Calculated properties

[DFT (r2SCAN)] NaLi2Sb (R3m): static dielectric constant = 27
[hybrid DFT (HSE06)] K2(ClF4)(HF2) (C2/m): static dielectric constant = 6
[r2SCAN+rVV10] Pd2TeCl2 (Ibam): static dielectric constant = 10
[hybrid DFT (HSE06)] LiBiNb2O7 (Aem2): static dielectric constant = 29